Simulation summary

[PBEsol ΔSCF on r2SCAN+rVV10 geometries] bare, unpassivated (1̄11) surface of the monoclinic polymorph of HfO₂, S atom (bonded to 2 H, and to Hf of the surface; donating an H bond to O) of intact adsorbed H2S, adsorbed at an areal density of 0.76/nm² (remark: its lab check passed, but had no case like this; at best metastable, as a reacted form is lower): S 2p3/2 core ionization energy (relative to the vacuum level of the surface with no adsorbate, calibrated using one experimental peak) = 168.78 eV
[RPBE ΔSCF on r2SCAN+rVV10 geometries] bare RuAl(110), S atom (bonded to H and C, and to 2 Ru of the surface) of intact adsorbed EtSH, coverage 1.00 per nm² (remark: its lab check passed, but had no case like this; at best metastable, as a reacted form is lower): S 2p3/2 core-electron binding energy (CEBE) from E_F on a scale anchored to one measured line = 164.09 eV
[PBEsol ΔSCF on r2SCAN+rVV10 geometries] zinc-blende ZnS(110), with one H2S for each top Zn, a third of them split into SH and H, surface S atom (bonded to H and Zn, and to Si of the adsorbate; 0.1 Å below the adsorbate-free surface's top heavy atom) beside the adsorbed product of the step S-H* + SiMe3(NMe2) → S-SiMe3* + HNMe2, coverage 0.82 per nm² (remark: its lab check passed, but had no case like this; the surface is metastable, as it has a lower form; the product may have lower forms): S 2p3/2 core ionization energy (relative to the vacuum level of the surface with no adsorbate, calibrated using one experimental peak) = 167.96 eV, S 2p3/2 BE shift from the substrate signal = 1.48 eV
[RPBE ΔSCF on r2SCAN+rVV10 geometries] adsorbate-free Ru(0001), S atom (bonded to 3 Ru of the surface) of adsorbed atomic S, adsorbed at an areal density of 0.99/nm²: S 2p3/2 core-electron binding energy (CEBE) from E_F on a scale anchored to one measured line = 161.60 eV
[RPBE ΔSCF on r2SCAN+rVV10 geometries] adsorbate-free Cu(111), S atom (in CH3S; bonded to C, and to 2 Cu of the surface; one of 2 alike) of reacted Me2S2 (split into 2 × CH3S (on Cu)), adsorbed at an areal density of 1.14/nm² (remark: its lab check passed, but had no case like this; other products may be lower): S 2p3/2 core-electron binding energy (CEBE) from E_F on a scale anchored to one measured line = 161.82 eV
[HSE06 ΔSCF on r2SCAN+rVV10 geometries] a-SiO₂ with CH₃ bonded to surface Si at 4.1 groups/nm², S atom (in a molecule with no bond to the surface; bonded to H and C) of intact adsorbed PhSH, adsorbed at an areal density of 0.69/nm² (remark: its lab check passed, but had no case like this; one small patch, and a learned potential made the glass): S 2p3/2 core ionization energy (relative to the vacuum level of the surface with no adsorbate, calibrated using one experimental peak) = 168.33 eV